First-principles data

| formula | system | theory | remark | abs. face-to-face vacuum-level offset [eV] |
|---|---|---|---|---|
| freestanding Hf₀.₅Zr₀.₅O₂ membrane with (110) faces and 8 cation layers, derived from the polar oIII polymorph (Pca2_1) | polar c axis, layer-by-layer Hf/Zr ordering, 1 adsorbed H₂O per face per 37 Å² surface unit cell | r2SCAN on r2SCAN+rVV10 geometries | not checked against measurements; sensitive to the arrangement of H | 0.01 |
| free-standing (010) slab of monoclinic (P21/c) HfO₂ with 6 cation layers | 2 O replaced by NH on each surface per 26 Å² cell | LDA on r2SCAN+rVV10 geometries | not checked against measurements; sensitive to the arrangement of H | 0.00 |
| a free-standing (110) film of 8 cation layers cut from monoclinic (P21/c) ZrO2 | with 4 H2O taken up on each face per 39 Å² cell | r2SCAN on r2SCAN+rVV10 geometries | not checked against measurements; some molecules are loosely bound and turn easily; sensitive to the arrangement of H | 0.00 |